F-43m 3C-SiC with Cd impurities filling 6.25% of the Si sites (N_Cd = 3.0×10²¹ cm⁻³), periodically repeated neutral dopants, lattice constants fixed at the undoped r2SCAN values, no SOC
functional: HSE06 on r2SCAN geometries
remark: not checked against measurements; its carriers are neither clearly free nor bound; the valence band edge is ill-defined
calculated centroid of the second-lowest minority-spin impurity band in the band gap, measured from the valence band maximum: 1.02 eV
calculated lower edge of the second-lowest minority-spin impurity band in the band gap relative to the VBM: 0.86 eV
calculated E_top − E_VBM of the second-lowest minority-spin impurity band in the gap: 1.24 eV
filling of the second-lowest spin-minority impurity band within the gap: 3 %
Cd-projected weight of the second-lowest minority-spin IB in the gap: 19 %
contribution of the neighbors of Cd to the second-lowest minority-spin impurity band in the gap: 40 %